free-standing (010) slab of polar orthorhombic (Pca21) HfO2 with 6 cation layers, polarization along c, NH3 adsorbed on both sides, 2 per side per 26 Å² surface cell / one-shot HSE06 on r2SCAN+rVV10 orbitals and geometries (remark: not checked against measurements; sensitive to the arrangement of H; the k-mesh can miss a band edge) / mean electron affinity χ of the two faces, referenced to the bulk conduction band minimum -1.00 eV